1. Ti6Ge2Pt (P-62m): LAK (remark: doubtful: it includes the strain energy of another functional's geometry) energy of formation -0.6 eV/atom
2. Sr₂RuGa₃ (No. 194): HSE06 (remark: doubtful: it includes the strain energy of another functional's geometry) energy of formation -0.4 eV/atom
3. Sc₃RuPt₂ (No. 123): PET-OMAD-S (machine-learned potential) energy of formation -1.0 eV/atom
4. Hf₂TiTe₆ (No. 12), free-standing 2D crystal, 1-layer slab: HSE06+D3(BJ) (remark: doubtful: it includes the strain energy of another functional's geometry) energy of formation -0.7 eV/atom
5. Be₂Ge₂PAs₃ (No. 5): HSE06 energy of formation -0.3 eV/atom
6. Ru₅Ir (No. 189): r2SCAN+SOC energy of formation 0.0 eV/atom
7. AgF3 (Pnma): r²SCAN (remark: doubtful: it includes the strain energy of another functional's geometry) energy of formation -1.2 eV/atom
8. ZrAu2Ga (Fm-3m): SevenNet-0 (machine-learned potential) energy of formation -0.5 eV/atom
9. Nb2VGe6 (C222): SG4 energy of formation -0.5 eV/atom
10. Fe₅Ga (No. 65): r²SCAN energy of formation -0.1 eV/atom
11. L12 Pt₃Ag: PBEsol energy of formation 0.0 eV/atom
12. CrCo₅Ga₄ (No. 123): r²SCAN energy of formation -0.1 eV/atom
13. MgCu₂SiS₂Se₂ (No. 42): MACE-MPA-0 (machine-learned potential) energy of formation -0.6 eV/atom
14. Ba₂Zn₃HgAl₂Ge₂ (No. 5): PET-OMat-S (machine-learned potential) energy of formation -0.3 eV/atom
15. Sc₃CoIn₃Ge₂ (No. 189): SevenNet-0 (machine-learned potential) energy of formation -0.5 eV/atom
16. TaMo₃Rh₂Co₂ (No. 42): PBEsol energy of formation -0.1 eV/atom